Calculated properties

| Compound | Space group | Case | Theory | Remark | Result | experimental value |
|---|---|---|---|---|---|---|
| Sr3Sn2Te7 | I4/mmm | at 2 gigapascals | PBEsol | doubtful | density of states N(E) averaged over approximately EF ± 0.4 eV 0.361 states/eV per atom | - |
| KYSi2O6 | I-42m | - | MACE-MPA-0+D3(BJ) (machine-learned potential) | - | elastic stiffness constant C44 222.1 GPa; Poisson's ratio νH in the Hill approximation 0.214; polycrystalline P-wave velocity 9.457 km s⁻¹; aggregate shear-wave velocity VS 5.702 km s⁻¹; θD^el 889.6 K | - |
| wurtzite GaAs | P63mc | - | PBE+D3 | - | G_VRH 40.06 GPa; Young's modulus (Voigt–Reuss–Hill average) 100.1 GPa; E − EZB 11.26 meV per atom | GaAs (F-43m): Young's modulus = 119 GPa (single crystal); GaAs (phase not stated): shear modulus = 46.6 GPa (isotropic average) |
| L10 PtZn | P4/mmm | (001) biaxial strain, ε = +2% | PBE | - | density of states N(E) averaged over approximately EF ± 0.2 eV 0.203 states/eV per atom; average electron speed at the Fermi level 10.99 10⁵ m/s; average in-plane stress (tensile positive) 2.840 GPa | - |